Simulation summary

DFT-r2SCAN gives SrMgPt2In (I-4m2) a Pt 5d electron count per atom (filled states) of 9.3, a barycentre of the filled part of the Pt 5d band referenced to the Fermi energy of -3.15 eV, an In 5s electron count per atom (filled states) of 1.5, a barycentre of the filled part of the In 5s band referenced to the Fermi energy of -5.94 eV, an In 5p electron count per atom (filled states) of 2.5 and a barycentre of the filled part of the In 5p band referenced to the Fermi energy of -3.24 eV.
DFT-r2SCAN predicts that Sc5Si3 (I4/mcm) has a shear modulus of 51.6 GPa, an E-modulus of 130 GPa, a transverse contraction ratio of 0.26, a mass per unit volume of 3.28 g/cm³, an incompressibility K of 87.8 GPa and a universal elastic anisotropy index of 0.68. Measurements on Sc5Si3 (P63/mcm) find a density of 3.299 g/cm³ (X-ray).
DFT-r2SCAN predicts that MnRu5Ir6 (Cmmm) has an average Bader volume of Mn of 9.5 Å³, an average Bader volume of Ru of 12.9 Å³ and an average Bader volume of Ir of 15.4 Å³.
DFT-r2SCAN predicts that Sc5Zn4In (P4/mmm) has a largest sphere-integrated spin magnetic moment of 0.15 Bohr magnetons.
DFT-r2SCAN gives Ru2NiSi (P4/mmm) a L* value of 79, an a* (CIELAB colour) of 2, a b* of 1 and a CIE 1976 a,b chroma of 2.
r2SCAN shifted to the HSE06 gap gives EuSbO2Br (Cmcm) a calculated E_onset − Eg of 0.08 eV, a photon energy at which the direct absorption coefficient reaches 10 μm⁻¹ of 3.33 eV, a direct absorption coefficient at 589 nm of 0.00 per μm and a limiting efficiency of a 0.5-micrometre-thick solar cell based on the direct absorption spectrum of 14.2 %.
DFT-r2SCAN predicts that LaAu3Al (P63/mmc) has an unsigned quadrupole coupling constant (QCC) of Al of 1.24 MHz and a maximum aluminum nuclear quadrupole resonance (NQR) frequency of 0.373 MHz.
DFT-r2SCAN gives K2La2O(BO3)2 (P21/c) an electron effective mass me* at 15° from c of 1.1 m_0, a b-axis electron effective mass of 1.2 m_0 and a mn* at 15° to the bc-plane normal of 1.5 m_0.